## otherwise H-covered Si(110), band of the rock of SiH3 bonded to Si (mixed with the motion of the slab's own bonds; 2 modes per cell) at the reacting site after the step SiH3Cl(g) → SiH3* + Cl* (at two bonded surface atoms (bare Si and bare Si)), 1.3 nm² cell
r²SCAN+rVV10 results
remark: not checked against measurements; this method's intensities are noisy on Si and Ge, and weak ones by twofold or more; the product may have lower forms
infrared intensity I_⊥ (per cell, field perpendicular to the surface plane): 4.0 km/mol

## α-cristobalite SiO2(101) slab bearing 4.9 single silanols (≡Si-OH) per square nanometer of surface, band of the O-H stretch of hydrogen-bonded OH bonded to Si (one mode per cell) at the reacting site after the step O-HfCl3* + N2H4 → O-HfCl2(NHNH2)* + HCl (earlier: HfCl4 binds at O-H and loses Cl as HCl), in-plane cell area of 1.6 nm²
DFT (PBEsol) results
remark: not checked against measurements; the product may have lower forms; rough, from few k-points
integrated IR absorption intensity per cell, summed over both in-plane polarisations: 1900 km/mol